Calculated properties

## Fr2NaScI6 (Fm-3m)
r²SCAN+rVV10 results
E above hull: 9 meV per atom
mass density: 5.01 g/cc
energy of formation including the spin-orbit interaction: -1.578 eV per atom